Relaxed structures from a DFT study of these cases:
- the reaction Sc(Me2amd)2* + F* + H(Me2amd)(g) → Sc(Me2amd)3* + HF(g) (Me2amd = N,N'-dimethylacetamidinate) at a top Sc atom (originally bonded to 6 F) on ScF3(100) at its sixfold site
- the reaction Sc(Me2amd)3* → Sc vacancy + Sc(Me2amd)3(g) (Me2amd = N,N'-dimethylacetamidinate) at a top Sc atom (originally bonded to 6 F) on ScF3(100) at its sixfold site
- the reaction Sc* + 3 F* → Sc vacancy + ScF3(g) at a top Sc atom (originally bonded to 6 F) on ScF3(100) at its sixfold site
- the reaction Sc* + 3 F* + 3 H(Me2amd)(g) → Sc vacancy + Sc(Me2amd)3(g) + 3 HF(g) (Me2amd = N,N'-dimethylacetamidinate) at a top Sc atom (originally bonded to 6 F) on ScF3(100) at its sixfold site
- the etch reaction ScF3(s) + 3 H(Me2amd)(g) → Sc(Me2amd)3(g) + 3 HF(g) (Me2amd = N,N'-dimethylacetamidinate) of bulk ScF3 (Pm-3m)
- a top Sc atom (originally bonded to 6 F) carrying 2 Me2amd (the surface has 2 F fewer; Me2amd = N,N'-dimethylacetamidinate) on ScF3(100) at its sixfold site
- a top Sc atom (originally bonded to 6 F) carrying 3 Me2amd (the surface has 3 F fewer; Me2amd = N,N'-dimethylacetamidinate) on ScF3(100) at its sixfold site

They can include metastable forms and reference structures, such as a clean host or a free molecule. Learned potentials proposed many of the starting structures, and made any amorphous part.

A slab (C12F87H27N6Sc30), relaxed in r2SCAN+rVV10 with the first 35 atoms held:
162
Lattice="12.7155 0 0 0 12.7155 0 0 0 32.5" pbc="T T F"
F 8.837 1.39 6.002
F 1.21 3.934 6.002
F 6.298 6.477 6
F 11.379 9.02 6.001
F 3.749 11.561 6.002
Sc 8.912 1.263 7.825
Sc 1.282 3.806 7.824
Sc 6.368 6.349 7.822
Sc 11.455 8.892 7.823
Sc 3.825 11.435 7.824
F 10.866 0.598 7.906
F 0.639 1.844 7.917
F 3.237 3.141 7.907
F 5.725 4.387 7.915
F 8.323 5.684 7.906
F 10.812 6.931 7.918
F 0.694 8.227 7.903
F 3.183 9.474 7.919
F 5.78 10.771 7.904
F 8.268 12.017 7.918
F 4.487 0.663 8.087
F 6.963 1.904 8.101
F 9.573 3.205 8.089
F 12.049 4.447 8.099
F 1.943 5.748 8.091
F 4.419 6.989 8.096
F 7.029 8.292 8.088
F 9.506 9.533 8.1
F 12.117 10.835 8.087
F 1.877 12.076 8.102
Sc 0.005 0.001 8.293
Sc 5.091 2.544 8.293
Sc 10.177 5.087 8.293
Sc 2.548 7.63 8.292
Sc 7.634 10.173 8.293
F 8.945 1.148 10.005
F 1.362 3.786 9.988
F 6.422 6.224 9.968
F 11.571 8.762 10.039
F 3.91 11.308 9.96
F 12.601 0.094 10.186
F 5.013 2.724 10.204
F 10.085 5.251 10.207
F 2.43 7.733 10.216
F 7.536 10.341 10.193
F 9.505 9.468 11.794
Sc 6.342 6.345 11.91
Sc 3.811 11.441 11.912
F 1.896 11.987 11.896
F 4.389 0.662 11.962
Sc 8.915 1.26 11.98
F 6.964 1.846 11.999
F 0.716 1.89 12.031
F 9.467 3.211 12.017
Sc 1.262 3.798 11.954
F 12.042 4.422 12.004
F 4.408 6.901 11.962
F 6.888 8.293 11.994
Sc 11.437 8.915 12.021
F 12.017 10.822 12.048
F 5.767 10.898 12.124
F 10.819 0.698 12.207
Sc 5.084 2.53 12.239
F 3.201 3.261 12.234
F 1.845 5.743 12.166
F 8.258 5.799 12.195
F 3.282 9.504 12.18
Sc 7.648 10.154 12.194
F 5.788 4.433 12.253
Sc 10.161 5.093 12.251
F 10.848 6.986 12.281
Sc 2.538 7.631 12.259
F 0.653 8.316 12.316
F 8.313 12.041 12.271
Sc 0.019 12.709 12.29
F 8.819 1.372 14.036
F 1.065 3.735 14.013
F 6.257 6.525 13.999
F 3.701 11.593 13.994
F 11.286 9.118 14.124
F 8.249 9.728 14.077
F 0.211 12.68 14.144
F 5.147 2.31 14.194
F 10.106 4.99 14.219
F 2.783 7.605 14.232
F 5.916 10.295 14.672
Sc 4.498 11.177 15.725
F 3.173 3.239 15.857
Sc 6.301 6.308 15.89
F 0.654 8.392 15.914
Sc 7.586 10.068 15.901
F 7.917 12.037 15.86
Sc 8.811 1.227 16.016
Sc 1.259 3.889 15.951
F 5.646 4.462 16.131
F 10.654 7.068 16.139
Sc 11.401 8.934 16.139
H 0.234 12.152 16.108
F 10.465 0.108 16.238
F 4.521 0.372 16.236
F 6.947 1.935 16.218
F 9.575 3.076 16.217
F 12.103 4.633 16.171
F 8.138 5.647 16.189
F 3.268 9.727 16.208
Sc 4.99 2.471 16.268
Sc 10.136 5.069 16.297
F 1.945 5.76 16.289
F 4.526 7.072 16.35
Sc 2.538 7.706 16.288
F 7.057 8.155 16.328
F 9.497 9.741 16.428
F 0.875 2.472 17.086
F 5.951 10.662 17.068
C 0.368 11.789 17.125
H 1.4 11.457 17.258
N 12.115 10.717 17.401
H 0.249 12.667 17.794
F 4.866 2.532 18.122
F 2.454 7.816 18.148
N 8.726 0.831 18.242
F 10.074 5.096 18.175
Sc 10.583 12.212 18.196
H 6.945 12.46 18.159
N 11.761 8.697 18.284
C 12.445 9.804 18.376
H 7.598 10.059 18.61
C 7.408 0.499 18.791
H 6.732 1.355 18.82
N 10.767 1.609 18.758
H 8.806 8.767 18.791
C 9.481 1.734 18.948
H 11.332 6.772 18.937
H 11.608 3.513 19.057
H 1.714 9.514 19.059
H 0 2.156 19.223
H 0.307 7.265 19.191
C 11.981 7.602 19.209
C 8.429 9.702 19.225
N 9.453 10.711 19.297
C 11.703 2.49 19.431
C 0.809 10.038 19.379
H 1.021 11.095 19.512
H 7.842 2.961 19.579
H 7.496 0.08 19.799
C 8.862 2.727 19.877
H 9.449 3.642 19.887
H 11.741 7.899 20.237
H 7.986 9.471 20.198
H 0.52 9.608 20.338
N 11.156 11.788 20.256
C 10.188 10.881 20.389
H 11.539 2.503 20.514
H 8.83 2.316 20.892
H 12.655 0.268 21.033
H 9.844 9.05 21.449
C 11.948 12.229 21.376
C 9.946 10.114 21.659
H 12.535 11.422 21.831
H 9.014 10.441 22.126
H 11.343 12.686 22.169
H 10.753 10.258 22.373

A slab (C12F87H27N6Sc30), relaxed in r2SCAN+rVV10 with the first 35 atoms held:
162
Lattice="12.7155 0 0 0 12.7155 0 0 0 32.5" pbc="T T F"
F 8.837 1.39 6.002
F 1.21 3.934 6.002
F 6.298 6.477 6
F 11.379 9.02 6.001
F 3.749 11.561 6.002
Sc 8.912 1.263 7.825
Sc 1.282 3.806 7.824
Sc 6.368 6.349 7.822
Sc 11.455 8.892 7.823
Sc 3.825 11.435 7.824
F 10.866 0.598 7.906
F 0.639 1.844 7.917
F 3.237 3.141 7.907
F 5.725 4.387 7.915
F 8.323 5.684 7.906
F 10.812 6.931 7.918
F 0.694 8.227 7.903
F 3.183 9.474 7.919
F 5.78 10.771 7.904
F 8.268 12.017 7.918
F 4.487 0.663 8.087
F 6.963 1.904 8.101
F 9.573 3.205 8.089
F 12.049 4.447 8.099
F 1.943 5.748 8.091
F 4.419 6.989 8.096
F 7.029 8.292 8.088
F 9.506 9.533 8.1
F 12.117 10.835 8.087
F 1.877 12.076 8.102
Sc 0.005 0.001 8.293
Sc 5.091 2.544 8.293
Sc 10.177 5.087 8.293
Sc 2.548 7.63 8.292
Sc 7.634 10.173 8.293
F 8.973 1.112 9.986
F 1.337 3.712 10.004
F 6.417 6.205 9.972
F 11.548 8.727 10.02
F 3.944 11.279 9.953
F 12.598 0.204 10.187
F 5.003 2.757 10.202
F 10.084 5.255 10.205
F 2.449 7.79 10.215
F 7.522 10.371 10.188
F 9.484 9.454 11.777
F 1.913 12.028 11.767
F 4.412 0.667 11.92
F 6.964 1.847 11.934
F 9.484 3.194 11.941
Sc 6.331 6.347 11.913
F 6.888 8.288 11.945
F 11.994 10.811 11.92
Sc 3.813 11.448 11.898
Sc 8.923 1.247 11.95
Sc 1.27 3.804 11.964
F 12.047 4.401 12.033
F 1.853 5.755 12.032
F 4.398 6.92 11.966
Sc 11.417 8.901 12.005
F 5.765 10.9 12.141
Sc 5.095 2.527 12.235
F 3.197 3.233 12.234
Sc 10.153 5.075 12.24
F 8.243 5.777 12.234
F 3.259 9.526 12.242
Sc 7.641 10.149 12.184
F 10.825 0.686 12.293
F 0.685 1.911 12.281
F 5.774 4.437 12.28
F 10.838 6.96 12.263
Sc 2.523 7.642 12.268
F 0.634 8.313 12.303
F 8.324 12.034 12.276
Sc 0.031 12.666 12.275
F 8.692 1.471 13.966
F 1.223 4.042 14.048
F 6.183 6.589 13.992
F 3.711 11.714 13.964
F 11.192 9.079 14.069
F 8.164 9.686 14.078
F 0.369 12.317 14.069
F 5.119 2.324 14.211
F 10.147 4.873 14.203
F 2.677 7.551 14.253
F 5.79 10.212 14.685
H 12.673 2.363 15.008
H 12.675 0.767 15.666
Sc 4.435 11.225 15.706
F 7.75 12.04 15.665
F 10.386 0.07 15.773
Sc 8.725 1.149 15.911
Sc 6.215 6.348 15.88
F 0.525 8.303 15.919
Sc 7.485 10.065 15.891
C 12.537 1.81 15.953
F 3.162 3.33 16.034
Sc 1.263 4.017 15.997
F 8.06 5.644 16.048
F 10.509 7.04 16.044
F 5.608 4.482 16.117
Sc 11.303 8.931 16.106
F 3.177 9.792 16.105
F 9.483 3.022 16.187
F 4.423 0.426 16.281
F 6.912 1.887 16.272
H 11.52 2.022 16.27
Sc 4.994 2.499 16.289
F 12.064 4.654 16.283
Sc 10.03 5.052 16.262
Sc 2.454 7.812 16.331
F 4.433 7.096 16.367
F 6.975 8.159 16.376
F 11.896 10.796 16.447
F 1.902 5.827 16.504
F 9.361 9.737 16.491
N 0.786 2.225 16.956
F 5.874 10.703 17.057
Sc 11.196 12.31 17.607
H 12.375 6.892 17.684
C 1.149 1.335 17.873
N 0.568 0.145 17.983
N 8.996 0.425 18.046
F 9.83 5.036 18.126
H 6.88 0.085 18.195
F 5.051 2.547 18.152
F 2.359 8.116 18.156
N 11.511 8.703 18.272
H 7.922 11.389 18.421
H 0.899 10.859 18.498
H 3.177 1.202 18.575
N 10.777 1.645 18.604
H 11.791 3.487 18.565
C 11.985 7.352 18.59
H 2.341 11.858 18.611
C 7.83 12.46 18.615
H 2.48 2.801 18.702
C 9.493 1.484 18.759
C 2.256 1.741 18.795
C 1.261 11.848 18.782
H 11.187 6.7 18.954
N 10.975 10.808 19.137
C 11.474 2.723 19.276
H 0.095 7.373 19.305
C 11.223 9.494 19.291
H 7.554 2.167 19.374
H 8.827 3.399 19.381
C 8.603 2.353 19.596
H 7.781 12.573 19.701
H 1.997 1.517 19.832
H 12.37 2.32 19.752
H 1.099 11.971 19.861
H 10.866 3.211 20.038
H 10.884 12.644 20.143
C 10.782 11.579 20.364
H 8.773 2.186 20.663
H 10.952 7.853 20.659
C 11.198 8.91 20.685
H 9.786 11.442 20.805
H 11.53 11.356 21.129
H 12.181 9.007 21.157
H 10.476 9.416 21.319

A slab (C12F87H27N6Sc30), relaxed in r2SCAN+rVV10 with the first 35 atoms held:
162
Lattice="12.7155 0 0 0 12.7155 0 0 0 32.5" pbc="T T F"
F 8.837 1.39 6.002
F 1.21 3.934 6.002
F 6.298 6.477 6
F 11.379 9.02 6.001
F 3.749 11.561 6.002
Sc 8.912 1.263 7.825
Sc 1.282 3.806 7.824
Sc 6.368 6.349 7.822
Sc 11.455 8.892 7.823
Sc 3.825 11.435 7.824
F 10.866 0.598 7.906
F 0.639 1.844 7.917
F 3.237 3.141 7.907
F 5.725 4.387 7.915
F 8.323 5.684 7.906
F 10.812 6.931 7.918
F 0.694 8.227 7.903
F 3.183 9.474 7.919
F 5.78 10.771 7.904
F 8.268 12.017 7.918
F 4.487 0.663 8.087
F 6.963 1.904 8.101
F 9.573 3.205 8.089
F 12.049 4.447 8.099
F 1.943 5.748 8.091
F 4.419 6.989 8.096
F 7.029 8.292 8.088
F 9.506 9.533 8.1
F 12.117 10.835 8.087
F 1.877 12.076 8.102
Sc 0.005 0.001 8.293
Sc 5.091 2.544 8.293
Sc 10.177 5.087 8.293
Sc 2.548 7.63 8.292
Sc 7.634 10.173 8.293
F 8.99 1.115 9.98
F 1.379 3.785 10.022
F 6.438 6.212 9.962
F 11.57 8.762 10.021
F 3.913 11.325 9.956
F 12.577 0.109 10.193
F 4.94 2.737 10.199
F 10.091 5.254 10.206
F 2.417 7.707 10.217
F 7.547 10.373 10.19
F 6.968 1.868 11.832
F 9.511 9.511 11.772
F 1.902 12.022 11.841
Sc 8.917 1.262 11.941
Sc 6.349 6.351 11.9
F 4.416 6.923 11.934
Sc 3.801 11.441 11.907
F 4.425 0.651 12.014
F 9.516 3.201 11.955
Sc 1.276 3.783 11.99
F 12.073 4.446 12.033
F 6.92 8.288 11.951
Sc 11.432 8.914 12.003
F 12.046 10.813 12.04
F 0.679 1.895 12.057
F 5.746 10.856 12.084
Sc 5.109 2.53 12.219
F 5.773 4.443 12.234
Sc 10.173 5.088 12.247
F 1.882 5.716 12.23
F 8.253 5.764 12.233
F 10.82 6.988 12.244
F 3.248 9.512 12.163
Sc 7.646 10.161 12.188
F 10.799 0.664 12.297
F 3.207 3.216 12.303
Sc 2.537 7.626 12.26
F 0.642 8.281 12.302
F 8.285 12.06 12.299
Sc 0.023 12.699 12.316
F 8.624 1.542 13.945
F 6.205 6.57 13.979
F 3.654 11.591 13.996
F 1.068 3.667 14.09
F 11.247 9.095 14.068
F 8.226 9.655 14.06
F 0.376 12.619 14.148
F 5.337 2.349 14.181
F 10.188 4.965 14.217
F 2.797 7.641 14.228
F 5.972 10.526 14.634
F 10.857 0.949 15.632
F 8.23 12.048 15.649
Sc 4.504 11.265 15.72
F 3.247 3.263 15.807
Sc 8.905 1.299 15.878
Sc 6.301 6.392 15.869
F 0.665 8.504 15.898
Sc 7.614 10.152 15.867
H 1.797 11.877 15.932
Sc 1.321 3.9 16.006
F 5.786 4.481 16.105
F 8.185 5.85 16.107
F 10.766 7.097 16.055
Sc 11.405 9.049 16.091
F 4.539 0.484 16.179
Sc 5.119 2.525 16.224
F 9.383 3.226 16.241
F 1.869 5.798 16.163
F 3.434 9.675 16.189
F 11.603 11.055 16.154
F 12.11 4.453 16.296
Sc 10.142 5.147 16.287
Sc 2.53 7.769 16.283
F 6.881 8.287 16.278
F 7.015 1.802 16.392
F 4.469 6.971 16.383
F 9.392 9.533 16.505
F 6.034 10.862 17.03
C 1.728 12.026 17.017
N 1.046 0.592 17.241
Sc 11.663 0.031 17.265
H 1.191 11.164 17.432
H 2.722 12.014 17.479
N 1.443 2.775 17.828
H 12.328 7.154 17.791
N 9.451 0.434 17.888
C 1.649 1.487 18.039
F 4.921 2.613 18.088
F 2.36 7.821 18.133
H 8.75 11.2 18.135
F 10.002 5.215 18.152
N 11.798 9.131 18.238
H 7.463 12.423 18.259
H 1.803 4.768 18.396
N 11.053 1.862 18.538
C 8.507 12.203 18.494
C 9.821 1.487 18.693
H 11.979 3.734 18.661
C 12.002 7.735 18.653
C 2.005 3.753 18.761
H 3.086 3.646 18.867
H 3.56 1.286 19.019
H 11.088 7.26 19.023
N 11.848 11.361 18.975
C 2.509 1.046 19.195
C 11.798 10.038 19.206
C 11.575 2.965 19.314
H 7.823 1.751 19.435
H 8.814 3.216 19.399
H 0.084 7.642 19.391
H 2.393 12.7 19.399
C 8.823 2.143 19.605
H 8.617 12.167 19.581
H 1.539 3.699 19.75
H 12.47 0.448 19.83
H 12.391 2.601 19.947
H 10.826 3.431 19.953
H 2.21 1.599 20.088
C 12.093 12.194 20.152
C 11.754 9.555 20.641
H 9.083 2.011 20.658
H 11.222 8.611 20.711
H 11.188 12.394 20.744
H 0.133 11.77 20.819
H 0.047 9.39 21.033
H 11.262 10.277 21.288

A slab (C12F87H27N6Sc30), relaxed in r2SCAN+rVV10 with the first 35 atoms held:
162
Lattice="12.7155 0 0 0 12.7155 0 0 0 32.5" pbc="T T F"
F 8.837 1.39 6.002
F 1.21 3.934 6.002
F 6.298 6.477 6
F 11.379 9.02 6.001
F 3.749 11.561 6.002
Sc 8.912 1.263 7.825
Sc 1.282 3.806 7.824
Sc 6.368 6.349 7.822
Sc 11.455 8.892 7.823
Sc 3.825 11.435 7.824
F 10.866 0.598 7.906
F 0.639 1.844 7.917
F 3.237 3.141 7.907
F 5.725 4.387 7.915
F 8.323 5.684 7.906
F 10.812 6.931 7.918
F 0.694 8.227 7.903
F 3.183 9.474 7.919
F 5.78 10.771 7.904
F 8.268 12.017 7.918
F 4.487 0.663 8.087
F 6.963 1.904 8.101
F 9.573 3.205 8.089
F 12.049 4.447 8.099
F 1.943 5.748 8.091
F 4.419 6.989 8.096
F 7.029 8.292 8.088
F 9.506 9.533 8.1
F 12.117 10.835 8.087
F 1.877 12.076 8.102
Sc 0.005 0.001 8.293
Sc 5.091 2.544 8.293
Sc 10.177 5.087 8.293
Sc 2.548 7.63 8.292
Sc 7.634 10.173 8.293
F 8.981 1.123 9.978
F 1.372 3.781 10.023
F 6.441 6.233 9.964
F 11.578 8.757 10.027
F 3.9 11.329 9.964
F 12.58 0.119 10.186
F 4.94 2.706 10.201
F 10.092 5.263 10.206
F 2.424 7.719 10.217
F 7.535 10.342 10.194
F 6.955 1.85 11.844
F 9.511 9.498 11.751
Sc 8.904 1.269 11.938
Sc 6.346 6.346 11.904
F 4.414 6.916 11.939
Sc 3.802 11.433 11.917
F 1.896 12.008 11.887
F 4.402 0.647 12.049
F 0.692 1.888 12.047
F 9.491 3.212 11.967
Sc 1.272 3.787 12.001
F 12.062 4.436 12.031
F 6.906 8.288 12.017
Sc 11.435 8.919 12.01
F 12.03 10.824 12.006
F 5.756 10.878 12.086
Sc 5.1 2.526 12.228
F 5.784 4.43 12.201
Sc 10.172 5.096 12.246
F 1.868 5.725 12.195
F 8.255 5.78 12.225
F 3.265 9.5 12.174
Sc 7.653 10.159 12.196
F 10.791 0.683 12.261
F 3.212 3.228 12.296
F 10.827 6.998 12.265
Sc 2.536 7.621 12.263
F 0.649 8.299 12.307
F 8.293 12.057 12.285
Sc 0.005 12.708 12.28
F 8.638 1.516 13.954
F 6.186 6.484 13.987
F 8.339 9.683 14.047
F 3.683 11.522 14.016
F 1.096 3.677 14.076
F 11.301 9.158 14.09
F 0.257 12.656 14.131
F 5.349 2.358 14.19
F 10.18 4.989 14.214
F 2.785 7.586 14.238
F 6.03 10.38 14.602
F 10.893 1.024 15.658
Sc 4.578 11.111 15.698
F 8.252 12.025 15.673
H 1.458 12.711 15.673
F 3.184 2.971 15.84
Sc 8.921 1.301 15.887
Sc 6.308 6.323 15.876
F 0.688 8.453 15.933
Sc 7.691 10.097 15.855
F 4.704 0.334 16.138
Sc 1.269 3.687 16.061
F 8.188 5.786 16.102
F 10.824 7.128 16.065
Sc 11.471 9.114 16.114
Sc 5.118 2.436 16.24
F 5.733 4.423 16.156
F 1.901 5.625 16.2
F 6.947 8.218 16.223
F 3.412 9.617 16.221
F 11.619 11.143 16.235
F 9.383 3.233 16.256
F 12.072 4.336 16.267
Sc 10.176 5.164 16.28
Sc 2.515 7.615 16.297
F 7.043 1.797 16.429
F 4.491 6.942 16.395
F 9.452 9.502 16.534
C 1.618 0.16 16.739
H 2.687 0.183 16.952
F 6.106 10.743 17.017
N 0.97 1.437 17.128
Sc 11.728 0.196 17.304
H 1.221 11.996 17.284
N 9.511 0.439 17.897
H 12.303 7.256 17.851
F 4.848 2.467 18.096
F 10.025 5.293 18.142
F 2.365 7.69 18.148
H 8.929 11.162 18.103
C 1.571 2.054 18.202
N 1.534 3.356 18.181
N 11.871 9.265 18.268
H 7.573 12.304 18.27
C 8.632 12.138 18.489
N 11.007 1.941 18.609
C 9.793 1.507 18.722
C 12.002 7.866 18.702
H 11.895 3.829 18.752
H 2.068 5.205 18.962
N 11.981 11.511 18.985
H 11.063 7.443 19.07
H 3.355 1.441 19.17
C 2.11 4.153 19.245
C 11.885 10.184 19.221
H 2.05 0.231 19.26
C 2.277 1.294 19.283
H 7.761 1.66 19.4
C 11.465 3.066 19.395
H 8.669 3.177 19.391
H 3.154 3.881 19.424
H 0.072 7.741 19.448
C 8.732 2.107 19.6
H 8.756 12.087 19.575
H 12.495 0.616 19.878
H 10.672 3.527 19.981
H 12.252 2.73 20.079
H 1.553 4.032 20.181
C 12.169 12.338 20.178
H 1.999 1.699 20.258
H 8.969 1.991 20.66
H 11.263 8.779 20.733
C 11.802 9.719 20.661
H 0.222 11.945 20.85
H 11.247 12.483 20.759
H 0.085 9.555 21.077
H 11.301 10.45 21.289

A slab (C12F87H27N6Sc30), relaxed in r2SCAN+rVV10 with the first 35 atoms held:
162
Lattice="12.7155 0 0 0 12.7155 0 0 0 32.5" pbc="T T F"
F 8.837 1.39 6.002
F 1.21 3.934 6.002
F 6.298 6.477 6
F 11.379 9.02 6.001
F 3.749 11.561 6.002
Sc 8.912 1.263 7.825
Sc 1.282 3.806 7.824
Sc 6.368 6.349 7.822
Sc 11.455 8.892 7.823
Sc 3.825 11.435 7.824
F 10.866 0.598 7.906
F 0.639 1.844 7.917
F 3.237 3.141 7.907
F 5.725 4.387 7.915
F 8.323 5.684 7.906
F 10.812 6.931 7.918
F 0.694 8.227 7.903
F 3.183 9.474 7.919
F 5.78 10.771 7.904
F 8.268 12.017 7.918
F 4.487 0.663 8.087
F 6.963 1.904 8.101
F 9.573 3.205 8.089
F 12.049 4.447 8.099
F 1.943 5.748 8.091
F 4.419 6.989 8.096
F 7.029 8.292 8.088
F 9.506 9.533 8.1
F 12.117 10.835 8.087
F 1.877 12.076 8.102
Sc 0.005 0.001 8.293
Sc 5.091 2.544 8.293
Sc 10.177 5.087 8.293
Sc 2.548 7.63 8.292
Sc 7.634 10.173 8.293
F 8.985 1.182 9.988
F 1.374 3.82 9.985
F 6.446 6.29 9.959
F 11.55 8.781 10.035
F 3.977 11.322 9.956
F 12.551 0.08 10.182
F 4.954 2.653 10.197
F 10.099 5.233 10.21
F 2.417 7.693 10.218
F 7.513 10.228 10.218
F 1.904 11.986 11.816
F 6.966 1.84 11.938
F 0.725 1.894 11.95
Sc 1.274 3.798 11.949
Sc 6.358 6.347 11.901
F 9.505 9.43 11.937
Sc 3.818 11.435 11.901
F 4.402 0.649 12.048
Sc 8.921 1.26 11.956
F 12.052 4.42 12.021
F 4.422 6.904 11.95
Sc 11.457 8.913 12.012
F 9.474 3.21 12.055
F 5.813 4.414 12.084
F 3.291 9.493 12.104
F 12.025 10.825 12.079
F 8.338 12.042 12.122
Sc 5.097 2.532 12.232
F 3.211 3.263 12.242
F 1.856 5.741 12.219
F 8.279 5.815 12.168
F 6.905 8.281 12.171
Sc 0.036 0.006 12.277
F 10.825 0.714 12.264
Sc 10.171 5.095 12.255
F 10.889 6.976 12.272
Sc 2.558 7.628 12.263
F 0.673 8.323 12.314
Sc 7.656 10.162 12.27
F 5.769 10.901 12.27
F 8.667 1.315 14.011
F 1.06 3.67 13.998
F 6.193 6.246 13.976
F 3.595 11.499 13.959
F 0.351 0.041 14.108
F 11.329 9.078 14.107
F 5.212 2.442 14.194
F 10.044 5.011 14.224
F 2.833 7.658 14.241
F 8.086 10.122 14.223
F 5.687 9.987 14.958
Sc 4.333 11.193 15.73
F 10.472 0.159 15.882
F 3.115 3.18 15.887
Sc 1.235 3.911 15.928
Sc 6.322 6.218 15.868
F 0.672 8.273 15.884
H 0.948 11.145 15.851
Sc 8.809 1.276 15.979
F 12.123 4.782 16.034
F 7.235 8.009 15.97
F 4.291 0.443 16.061
Sc 11.442 8.82 16.085
F 6.908 1.809 16.224
F 9.648 3.053 16.177
F 5.598 4.414 16.239
F 10.522 7.063 16.151
Sc 7.429 10.029 16.179
Sc 4.94 2.427 16.273
Sc 10.143 5.05 16.305
F 8.113 5.49 16.296
F 2.025 5.735 16.261
Sc 2.586 7.676 16.304
F 3.181 9.722 16.342
F 8.203 11.924 16.303
F 4.593 7.086 16.372
F 9.641 9.865 16.396
H 0.089 12.522 16.495
C 0.505 11.553 16.764
F 5.825 11.147 17.043
F 0.707 2.621 17.145
N 12.168 10.65 17.261
H 1.297 11.7 17.5
Sc 10.178 11.685 17.519
H 5.661 8.813 17.747
F 4.841 2.374 18.126
N 9.005 0.813 18.187
F 10.207 4.992 18.181
F 2.438 7.774 18.164
N 11.794 8.673 18.241
H 7.016 0.162 18.277
N 7.563 9.509 18.304
C 12.485 9.776 18.28
N 11.186 0.612 18.642
C 6.372 8.712 18.567
H 0.552 0.659 18.728
H 6.593 7.639 18.667
C 7.69 0.796 18.851
C 10.071 1.225 18.937
H 7.23 1.784 18.914
H 1.794 9.76 18.933
H 11.298 6.791 18.964
C 11.954 7.619 19.224
N 9.406 10.575 19.211
C 12.415 0.999 19.307
H 0.271 7.26 19.253
C 8.39 9.718 19.318
C 0.818 10.083 19.3
H 12.507 2.081 19.392
H 5.838 9.031 19.466
H 0.852 11.148 19.522
H 10.294 3.225 19.561
H 7.766 0.37 19.856
C 9.95 2.277 19.99
H 11.684 7.962 20.229
H 0.625 9.524 20.213
H 11.002 11.523 20.168
H 12.472 0.563 20.314
H 8.919 2.416 20.302
C 10.235 10.784 20.393
H 7.68 8.032 20.465
C 8.159 8.993 20.622
H 10.754 9.876 20.717
H 10.57 2.051 20.857
H 9.09 8.825 21.156
H 9.661 11.169 21.244
H 7.51 9.586 21.274
